DFT results

gas-phase reaction Cu(Me-amd) + H2O → Cu(OH) + HMe-amd, Me-amd: N,N'-dimethylacetamidinato by ωB97M(2)//PBE0-D3(BJ) (remark: not checked against measurements) => enthalpy of reaction at 298 K 46.1 kJ mol⁻¹
gas-phase reaction Al(CH3CH(CH2)CH3)I2 → Al(CH3CHCH2)I2 + CH3 by ωB97M(2)//PBE0-D3(BJ) (remark: not checked against measurements) => enthalpy of reaction at 298 K 335.8 kJ mol⁻¹
gas-phase reaction Mo(PhEt)2 → Mo(cyclo[C(CH2)CHCHCHCHCH])(PhEt) + CH3, PhEt: ethylbenzene by ωB97M(2)//PBE0-D3(BJ) (remark: not checked against measurements) => enthalpy of reaction at 298 K 335.4 kJ mol⁻¹
gas-phase abstraction reaction of NbF5 with CH3 to give NbF4 and CH3F by PBE0-D3(BJ)//ωB97X-D3(BJ) (remark: the same calculation in ωB97M-V missed its lab check on transition metals' reaction enthalpies) => ΔH_rxn at 298 K 49.3 kJ mol⁻¹
gas-phase reaction Se(iPr)2 → SeH(iPr) + propene by ωB97M(2)//PBE0-D3(BJ) (remark: not checked against measurements) => enthalpy of reaction at 298 K 92.1 kJ mol⁻¹
the gas-phase oxidative addition PtCl2(CO)2 + SiH2Cl2 → Pt(SiH2Cl)Cl3(CO)2 by r2SCAN-D4//ωB97X-D3(BJ) (remark: the same calculation in ωB97M-V missed its lab check on transition metals' reaction enthalpies) => ΔH_rxn at 298 K 134.2 kJ mol⁻¹
the gas-phase reaction AlCl2(NHEt) → AlCl2(NH2) + C2H4 by r2SCAN-D4//PBE0-D3(BJ) (remark: not checked against measurements) => enthalpy of reaction at 298 K 68.3 kJ mol⁻¹
gas-phase reaction TiI4 + SiH4 → TiHI3 + SiH3I by ωB97M-V//PBE0-D3(BJ) (remark: not checked against measurements) => enthalpy of reaction at 298 K 83.8 kJ mol⁻¹, Gibbs energy change on reaction at 298 K and 1 bar 71 kJ mol⁻¹, Gibbs energy change on reaction at 500 K and 1 bar 61 kJ mol⁻¹, Gibbs energy change on reaction at 700 K and 1 bar 50 kJ mol⁻¹
gas-phase reaction Ti(CH3)2Cp2 → Ti(CH3)Cp2 + CH3 by PBE0-D3(BJ) => enthalpy of reaction at 298 K 165.7 kJ mol⁻¹, Δ_rS(298 K, 1 bar) 180 J/(mol K)
gas-phase reaction Al(CH2CHCH2)(CH3)2 → AlH(CH3)2 + CH2CCH2 by r2SCAN-D4//PBE0-D3(BJ) (remark: the same calculation in ωB97M-V missed its lab check) => enthalpy of reaction at 298 K 180.9 kJ mol⁻¹
the gas-phase reaction Ru(C2H5)Cp(CO)2 + cyclo[OSiH2OSiH2] → Ru(OSiH2OSiH2CH2CH3)Cp(CO)2, second reactant: a molecular model of a siloxane ring of two Si; surface modeled: silica by PW6B95-D3(BJ)//ωB97X-D3(BJ) (remark: not checked against measurements) => ΔH_rxn at 298 K -32.8 kJ mol⁻¹
gas-phase reaction Ti(NiPr2)4 → TiH(NiPr2)3 + iPrN=CMe2 by ωB97M-V//PBE0-D3(BJ) (remark: not checked against measurements) => enthalpy of reaction at 298 K 112.2 kJ mol⁻¹, Gibbs energy change on reaction at 298 K and 1 bar 35 kJ mol⁻¹, Gibbs energy change on reaction at 500 K and 1 bar -15 kJ mol⁻¹, Gibbs energy change on reaction at 700 K and 1 bar -64 kJ mol⁻¹
the gas-phase reaction SiH3N(C(CH3)(NCH3))(CH3) → SiH3N(C(CH3)(N))(CH3) + CH3 by optB88-vdW//PBE0-D3(BJ) (remark: not checked against measurements) => enthalpy of reaction at 298 K 321.0 kJ mol⁻¹
gas-phase oxidative addition Mo(CH2CHCH2)Cp(CO) + SiH4 → MoH(CH2CHCH2)(SiH3)Cp(CO) by ωB97M-V//ωB97X-D3(BJ) (remark: this method missed its lab check on transition metals' reaction enthalpies; the bond is only partly broken in the product) => ΔH_rxn at 298 K -117.6 kJ mol⁻¹, ΔG_r at 1 bar and 100 °C -55.8 kJ mol⁻¹, ΔG_r at 1 bar and 200 °C -39.1 kJ mol⁻¹, ΔG_r at 1 bar and 300 °C -22.7 kJ mol⁻¹, ΔG_r at 1 bar and 400 °C -6.4 kJ mol⁻¹
gas-phase reaction Ti(N(CH3)2)3Cp → Ti(N(CH3)2)2Cp + N(CH3)2 by RPBE//PBE0-D3(BJ) (remark: not checked against measurements) => enthalpy of reaction at 298 K 218.8 kJ mol⁻¹
bimolecular gas-phase exchange Rh(CH2CHCH2)3 + Al(C2H5)3 → Rh(CH2CHCH2)2(C2H5) + Al(CH2CHCH2)(C2H5)2 by ωB97M-V//ωB97X-D3(BJ) (remark: not checked against measurements) => ΔH_rxn at 298 K 43.9 kJ mol⁻¹, ΔG_r at 1 bar and 100 °C 42.4 kJ mol⁻¹, ΔG_r at 1 bar and 200 °C 41.4 kJ mol⁻¹, ΔG_r at 1 bar and 300 °C 40.4 kJ mol⁻¹, ΔG_r at 1 bar and 400 °C 39.3 kJ mol⁻¹
the gas-phase protolysis MoF6 + (CH3)2NNH2 → Mo(CH3N(CH3)NH)F5 + HF by r2SCAN-D4//ωB97X-D3(BJ) (remark: the same calculation in ωB97M-V missed its lab check on transition metals' reaction enthalpies) => ΔH_rxn at 298 K -38.7 kJ mol⁻¹
the gas-phase reaction H2O2 → 2 OH by rev-vdW-DF2//PBE0-D3(BJ) (remark: not checked against measurements) => enthalpy of reaction at 298 K 242.7 kJ mol⁻¹
the gas-phase reaction SbH2F → SbH + HF by ωB97M(2)//PBE0-D3(BJ) (remark: not checked against measurements) => enthalpy of reaction at 298 K 121.9 kJ mol⁻¹
the gas-phase ligand exchange Si(CH3)3(N(CH3)2) + SiH3N(CH3)2 → Si(CH3)2(N(CH3)2)2 + SiH3CH3 by PBE0-D3(BJ)//ωB97X-D3(BJ) (remark: not checked against measurements) => ΔH_rxn at 298 K -19.7 kJ mol⁻¹
the gas-phase silylation Co(tmeda)Cl2 + Si2H6 → Co(tmeda)(SiH3)Cl + SiH3Cl, tmeda: tetramethylethylenediamine by PW6B95-D3(BJ)//ωB97X-D3(BJ) (remark: not checked against measurements) => ΔH_rxn at 298 K 62.6 kJ mol⁻¹
gas-phase reaction TeHEt → TeH2 + C2H4 by CCSD(T)//PBE0-D3(BJ) (remark: not checked against measurements) => enthalpy of reaction at 298 K 92.2 kJ mol⁻¹
the gas-phase reaction CH3CH2SH + Si(CH3)(OSiH3)3 → CH4 + Si(OSiH3)3(SCH2CH3), second reactant: a molecular model of a methyl; surface modeled: a low-k organosilicate by r2SCAN-D4//ωB97X-D3(BJ) (remark: not checked against measurements) => ΔH_rxn at 298 K -57.0 kJ mol⁻¹
gas-phase reaction Al(N(CH3)2)Cl2 → Al(N(CH3)2)Cl + Cl by PBE0-D3(BJ) (remark: not checked against measurements) => enthalpy of reaction at 298 K 482.5 kJ mol⁻¹, Δ_rS(298 K, 1 bar) 141 J/(mol K)
gas-phase reaction Al(C2H5)2Cp → Al(C2H5)Cp + C2H5 by optB88-vdW//PBE0-D3(BJ) (remark: not checked against measurements) => enthalpy of reaction at 298 K 277.0 kJ mol⁻¹
the gas-phase reaction WF6 + Si(OH)(NH2)3 → W(OSi(NH2)3)F5 + HF, second reactant: a molecular model of a silanol on nitride; surface modeled: silicon nitride by PW6B95-D3(BJ)//ωB97X-D3(BJ) (remark: not checked against measurements) => ΔH_rxn at 298 K -36.9 kJ mol⁻¹
the gas-phase ligand exchange WH2Cp2 + AlCl3 → WHCp2Cl + AlHCl2 by r2SCAN-D4//ωB97X-D3(BJ) (remark: not checked against measurements) => ΔH_rxn at 298 K 82.3 kJ mol⁻¹
bimolecular gas-phase exchange AlH(CH3)2 + BCl3 → AlH(CH3)Cl + BCl2CH3 by PW6B95-D3(BJ)//ωB97X-D3(BJ) (remark: not checked against measurements) => ΔH_rxn at 298 K -108.5 kJ mol⁻¹
gas-phase reaction Hf(MeCp)2(CH3)2 + Si(NH2)4 → Hf(NHSi(NH2)3)(MeCp)(CH3)2 + MeCpH, second reactant: a molecular model of an amino group; surface modeled: silicon nitride; MeCpH: 1-methylcyclopentadiene by r2SCAN-D4//ωB97X-D3(BJ) (remark: not checked against measurements; the new group bends back onto the metal, which a surface may not allow) => ΔH_rxn at 298 K 36.6 kJ mol⁻¹
gas-phase reaction SiH(CH3)3 → Si(CH3)2 + CH4 by ωB97M-V//PBE0-D3(BJ) (remark: not checked against measurements) => enthalpy of reaction at 298 K 217.6 kJ mol⁻¹
the gas-phase reaction Ru(dmbd)(CO)2 + Si(OH)(NH2)3 → RuH(OSi(NH2)3)(dmbd)(CO)2, second reactant: a molecular model of a silanol on nitride; surface modeled: silicon nitride; dmbd: 2,3-dimethylbutadiene by ωB97M-V//ωB97X-D3(BJ) (remark: not checked against measurements; the new group bends back onto the metal, which a surface may not allow; the path may end in a higher isomer of the product) => ΔH_rxn at 298 K -31.9 kJ mol⁻¹, ΔG_r at 1 bar and 100 °C 46.1 kJ mol⁻¹, ΔG_r at 1 bar and 200 °C 68.0 kJ mol⁻¹, ΔG_r at 1 bar and 300 °C 89.8 kJ mol⁻¹, ΔG_r at 1 bar and 400 °C 111.7 kJ mol⁻¹
gas-phase reaction Ta(NEt2)5 + NH3 → Ta(NH2)(NEt2)4 + HNEt2 by ωB97M(2)//PBE0-D3(BJ) (remark: not checked against measurements) => enthalpy of reaction at 298 K -3.6 kJ mol⁻¹